Computed values

Compound & Space group & Case & Theory & Defect relaxation volume (216-site supercell) [Å^3] & Distance from the point-defect atom to the closest molybdenum atom [Å] & Q$_{Bader}$(Pd), defect atom [e] \\
\hline
Mo & Im$\bar{3}$m, No. 229 & Pd at a substitutional site (Pd$_{\mathrm{Mo}}$) & r2SCAN meta-GGA & -0.6 & 2.78 & -0.87 \\